Calculations on tetragonal Pt<sub>4</sub>Ni<sub>3</sub>Sb (space group I4/mmm) with r²SCAN yield an optical absorption per unit volume of a small spherical particle in water between 400 and 700 nm of 13 μm²/μm³ and an optical absorption per unit volume of a small spherical particle in water between 700 and 1350 nm of 4.0 μm²/μm³.

Calculations on DyWC2 (space group Pnma) with r²SCAN yield a K<sub>0</sub> of 220 GPa.

With r²SCAN, we obtain for tetragonal PtPd<sub>3</sub>Ba<sub>2</sub>As<sub>4</sub> (space group P-4m2) a ρ<sub>calc</sub> of 8.54 g/cm³.

With r²SCAN, we obtain for hcp Tm (space group P6<sub>3</sub>/mmc) a ρ × λ (worst axis) of 19.5 ×10⁻¹⁶ Ω m² and a transport spin polarization of 3 %.

Calculations on monoclinic GaMgTe<sub>3</sub> (space group P2<sub>1</sub>/m) with r²SCAN+rVV10 yield a wavelength of the dip in reflectivity of 440 nm and a reflectance at the dip minimum of 25 %.

With r²SCAN, we obtain for tetragonal Ni<sub>5</sub>MnSi (space group P4/mmm) an EFG tensor eigenvalue V<sub>zz</sub> for Mn of -0.80 ×10²¹ V/m², an EFG asymmetry (Mn) of 0.00, an absolute value of eQV_zz/h at the manganese nucleus of 6.35 MHz, a highest zero-field quadrupole resonance frequency of the Mn nuclei of 1.90 MHz, an EFG tensor eigenvalue V<sub>zz</sub> for Si of 0.64 ×10²¹ V/m² and an EFG asymmetry (Si) of 0.00.

Calculations on tetragonal MgK<sub>2</sub>GeTe<sub>4</sub> (space group I-42m) with r²SCAN+rVV10 yield an EFG tensor eigenvalue V<sub>zz</sub> for Te of 54.3 ×10²¹ V/m² and an EFG asymmetry (Te) of 0.28.

With r²SCAN, we obtain for monoclinic InPtF<sub>7</sub> (space group P2<sub>1</sub>/c) an effective hole mass along a direction tilted 23° from the normal to the b–c plane of 12 m_e, a hole effective mass along [010] of 15 m_e and a hole eff. mass (3° from [10−1]) of 20 m_e.

Calculations on monoclinic PtRh<sub>2</sub>Mg<sub>8</sub> (space group C2/m) with r²SCAN yield an EFG tensor eigenvalue V<sub>zz</sub> for Rh of 0.81 ×10²¹ V/m² and an EFG asymmetry (Rh) of 0.81.

Calculations on W2MoMnB4 (space group Pmm2) with r²SCAN yield a ρ × λ (worst axis) of 16.4 ×10⁻¹⁶ Ω m² and a transport spin polarization of -17 %.

With r²SCAN+rVV10, we obtain for Y8Si3AsTe4 (space group R-3m) a lightness (L*) of 66, a CIELAB a* (+ red, − green) of 2, a CIELAB b* of 4 and a colour coordinate C* (CIELAB) of 4.

With r²SCAN, we obtain for orthorhombic SnFe<sub>2</sub> (space group Pnma) a first-neighbor distance r(Fe–Fe) of 2.53 angstrom and a shortest Fe–Sn bond length of 2.69 angstrom.